Task: estimate the r2SCAN+rVV10 result for AlMe2(OiPr) adsorbed on Si0.5Ge0.5(100), with OH on each dimer's Si and H on its Ge, on alternate sides of the row (coverage 0.82 per nm², reacted: AlC5H14O2 (with OH from the surface, on Si)) (remark: not checked against measurements; one random arrangement of the alloy; counts from the monomer, though the vapour can be largely dimers; other products may be lower).
Answer: E<sub>ads</sub> for reactive adsorption from the gas phase (negative if exothermic) -1.58 eV